rev-vdW-DF2 gives the reaction Mo(HF)(NH)* → Mo(NH)* + HF* on Mo/N-terminated β-Mo2N(001) a Mo-F distance in the transition state (breaking bond) of 3.18 Å, a magnitude of the transition state's imaginary frequency (rigid slab) of 90 cm-1, a net Bader charge on the adsorbate in the transition state of -0.46 e and a zero-point correction to the forward barrier of 0.02 eV.

HSE06 on r2SCAN+rVV10 geometries predicts that a free-standing (0001) film of 6 cation layers cut from layered hexagonal (P63/mmc) GaN (indexed on a 3.3 × 3.3 × 4.7 Å cell, bare) (remark: this method missed its lab check; the k-mesh can miss a band edge) has an ionisation energy (from the bulk band edge, mean of both faces) of 5.30 eV.

B2GP-PLYP-D3(BJ)//ωB97X-D3(BJ) predicts that the gas-phase dissociation HfCl2(NEtMe) → HfCl2 + NEtMe (remark: not checked against measurements; spin-contaminated) has a bond dissociation energy at 0 K of 4.19 eV.

transition-state theory on ωB97M-V//PBE0-D3(BJ) gives the gas-phase reaction Cu(thd)2 + H2 → CuH(thd) + Hthd (thd: 2,2,6,6-tetramethyl-3,5-heptanedionato) (remark: not checked against measurements; the saddle lies below the separated products; oxidative addition wasn't searched) a log10 of the rate per molecule in s⁻¹ under 100 Pa of the co-reactant (200 °C) of -10.1, a log10 of the rate per molecule in s⁻¹ under 100 Pa of the co-reactant (300 °C) of -7.6 and a log10 of the rate per molecule in s⁻¹ under 100 Pa of the co-reactant (400 °C) of -5.8.

r2SCAN+rVV10 predicts that wurtzite AlN with 8.33% La on the cation sublattice ((0001) thin film under 0% biaxial strain, one quasirandom Al44La4N48 supercell) has a density of 3.761 g/cm³, an effective polar phonon frequency (perpendicular to c) of 590 cm-1 and an effective polar phonon frequency (along c) of 532 cm-1.

r2SCAN+SOC + Boltzmann transport with a constant mean free path gives orthorhombic GeIrY [Pnma] (r2SCAN cell and atomic positions, with c > a > b) (remark: the same calculation in r2SCAN missed its lab check; the mean Hall coefficient's sign depends on the scattering that is assumed) an ordinary weak-field Hall coefficient at 295 K (negative if electron-like) (field along a) of 5.47 ×10⁻¹⁰ m³/C, an ordinary weak-field Hall coefficient at 295 K (negative if electron-like) (field along b) of 3.08 ×10⁻¹⁰ m³/C, an ordinary weak-field Hall coefficient at 295 K (negative if electron-like) (field along c) of -10.4 ×10⁻¹⁰ m³/C and an ordinary weak-field Hall coefficient at 295 K (negative if electron-like) (averaged over directions) of -0.614 ×10⁻¹⁰ m³/C.

rev-vdW-DF2 gives O in place of one W atom 4.4 Å below the W(110) surface (O relaxes off the site) a height of O above the clean surface's top atoms of -4.46 Å, a displacement of O from the lattice site of 1.28 Å, a distance from O to the nearest W of 2.08 Å, a Bader charge of O of -1.17 e and a largest displacement of a host atom of 0.18 Å.

optB88-vdW//rev-vdW-DF2 gives the reaction RuF* → Ru* + F* on Ru/Si-terminated CsCl-type RuSi(110) (remark: this method puts whole depositions too far uphill) a reaction energy (each species adsorbed separately) of 0.02 eV.

scalar-relativistic PBE0 gives an isolated pair of neutral P and Pb atoms (lowest electronic state found, relative to the separate atoms) (remark: not checked against measurements) an interaction energy (0.3 Å apart) of 7291.3 eV, an interaction energy (0.35 Å apart) of 4929.2 eV, an interaction energy (0.4 Å apart) of 3441.7 eV, an interaction energy (0.45 Å apart) of 2455.8 eV, an interaction energy (0.5 Å apart) of 1791.5 eV and an interaction energy (0.6 Å apart) of 1017.6 eV.

RPBE//rev-vdW-DF2 gives the Ru(CH2CHCHCH2)(CO)3* + O* → Ru(CO)3* + CH2CHCHCH2O* step on the (0001) surface of Ru (remark: this method puts whole depositions too far uphill) a reaction energy (each species adsorbed separately) of 0.67 eV.

PBE0-D3(BJ)/SMD//B3LYP-D4 predicts that the aqueous cleavage of the Ge-Ge bond of Ge(GeH3)(OH)2-GeH3 (a cluster model of germanium) by OH⁻ (3 further explicit waters, etchant at 1 mol/L, associative path) (remark: this method missed its lab check) has a Gibbs energy of the reactant complex relative to the separated reactants (25 °C) of 9.6 kJ/mol, a Gibbs energy of the first transition state relative to the separated reactants (Ge-O forms and H transfer, 25 °C) of 41.4 kJ/mol, a Gibbs energy of the first intermediate relative to the separated reactants (adduct, 25 °C) of 35.2 kJ/mol, a Gibbs energy of the second transition state relative to the separated reactants (Ge-Ge breaks, 25 °C) of 61.8 kJ/mol, a Gibbs energy of the second intermediate relative to the separated reactants (with the bond broken and a new group on the center, 25 °C) of 50.4 kJ/mol and a Gibbs energy of the third transition state relative to the separated reactants (H transfer, 25 °C) of 72.3 kJ/mol.

DFT (PBEsol) gives a rutile TiO2 supercell (8 formula units) containing 1 oxygen vacancy and 2 Al substituting for Ti (min-energy config. found, (110) film, 50% of full strain to IrO2 lattice, SG Cm, ideal rutile axes, a ≤ b) (remark: not checked against measurements) a lattice constant a of 4.500 Å, a lattice constant b of 4.500 Å, a lattice constant c of 3.052 Å, a volume per formula unit of 30.89 Å³ and a largest deviation of a cell angle from 90° of 1.6 degrees.

DFT (r2SCAN) gives a free-standing (100) nanofilm (thickness 0.61 nm) of cubic scandium trialuminide (Al3Sc) [Pm-3m] (3 atomic layers, Al-terminated on both sides, ordered H adlayer of 6 atoms/nm² on the top surface) (remark: this method missed its lab check on elements' work functions) a work function (mean of the top and bottom faces) of 4.21 eV.

RPBE-D3//r2SCAN+rVV10 predicts that 1,2,4-triazole adsorbed on Si(100)-(2×1), with one H on each dimer atom (coverage 0.85 per nm², intact) (remark: not checked against measurements) has an adsorption energy (negative if bound) of -0.23 eV.

rev-vdW-DF2 predicts that splitting of chemisorbed SiBr2CH3 into adsorbed SiBrCH3 and a bromine adatom on Si-terminated NbSi2(10-12) (remark: this method missed its lab check; no saddle, as the path falls straight to the products) has an energy of the proposed path's top above the adsorbed reactant of 0.08 eV.

ωB97M-V//ωB97X-D3(BJ) predicts that the gas-phase ion-pair formation e⁻ + dmp → (CH3)2NCH2CH2⁺ (rearranged) + CH2⁻ + e⁻ (parent molecule: 3-dimethylaminopropyl radical) (remark: not checked against measurements) has a thermochemical threshold energy at 0 K of 8.22 eV.